Simulation summary

Q: What does DFT (PBE) give for HoWB4 (Cmmm) (remark: 4f moments left out)?
A: The net moment is 0.00 μB/atom.

Q: What does r2SCAN+rVV10 give for Cs4NaCl3 (Pm-3m)?
A: The net moment is 0.00 μB/atom.

Task: estimate the r2SCAN+rVV10 result for LaTaN2S (P3m1).
Answer: net moment 0.00 μB/atom

Q: What does DFT (r2SCAN) give for Cu6VO8Br (Fm-3m)?
A: The net moment is 0.25 μB/atom.

Task: estimate the r2SCAN+U result for Ba2CoFeO6 (Cc).
Answer: net moment 0.00 μB/atom

Task: estimate the DFT (PBE) result for lithium metatitanate (Cmc21).
Answer: net moment 0.00 μB/atom

Q: What does DFT (PBE) give for CeV2Si2N (P4/mmm)?
A: The net moment is 0.00 μB/atom.

Task: estimate the hybrid DFT (HSE06) result for Sr2OTe (P3121).
Answer: net moment 0.00 μB/atom